DFT results

Crystal & Symmetry & Method & Result \\
\hline
LaScCo10 & Pmmm & r2SCAN & La 5d partial density of states at the Fermi level per eV per La atom 0.41; La 4f partial density of states at the Fermi level per eV per La atom 0.066; Sc 3d partial density of states at the Fermi level per eV per Sc atom 0.38; Co 3d partial density of states at the Fermi level per eV per Co atom 0.74 \\
cubic NiPd₂Cu intermetallic & Fm3̄m & r2SCAN & mean Ni Bader volume 10.8 Å^3; mean Pd Bader volume 15.4 Å^3; mean Cu Bader volume 10.8 Å^3 \\
SrLaMnTaO6 & Pc & HSE06 & calculated VBM–CBM gap 4.09 eV \\
monoclinic GaCrS₃ (gallium chromium sulfide) & C2/c & r2SCAN & occupation n_4s per Ga atom 1.0; occupied Ga 4s band center relative to the valence band maximum -8.22 eV; occupation n_4p per Ga atom 1.7; occupation n_3d per Cr atom 4.7; occupied Cr 3d band center relative to the valence band maximum -2.39 eV; occupation n_3p per S atom 4.6 \\
orthorhombic LaNi₅Si₂ (lanthanum nickel silicide) & Immm & r2SCAN & spectral width of the hyperbolic regime 0.00 eV; average interband ε₂ between 800 and 2500 nm 45 \\
PdTe2O5 & C2/c & r²SCAN+rVV10 shifted to the HSE06 gap & calculated blueshift of the absorption onset from the bandgap 0.37 eV; photon energy at which the direct absorption coefficient reaches 10 μm⁻¹ 3.25 eV; coefficient of direct absorption for 589 nm light 0.00 per μm; ideal solar conversion efficiency of a 0.5 micron thick PV cell without phonon-assisted absorption 5.0 % \\
PdGe & P63/mmc & r2SCAN & occupation n_4d per Pd atom 9.2; band center ε_4d − E_F of occupied Pd states -3.75 eV; occupation n_4s per Ge atom 1.5; band center ε_4s − E_F of occupied Ge states -8.78 eV; occupation n_4p per Ge atom 2.6; band center ε_4p − E_F of occupied Ge states -3.48 eV \\
monoclinic Na₂CaGe₆O₁₄ & C2 & r²SCAN shifted to the HSE06 gap & photon energy at which the direct absorption coefficient reaches 1 μm⁻¹ 5.12 eV; calculated blueshift of the absorption onset from the bandgap 0.35 eV; photon energy at which the direct absorption coefficient reaches 10 μm⁻¹ 6.04 eV; coefficient of direct absorption for 589 nm light 0.00 per μm; ideal solar conversion efficiency of a 0.5 micron thick PV cell without phonon-assisted absorption 0.0 % \\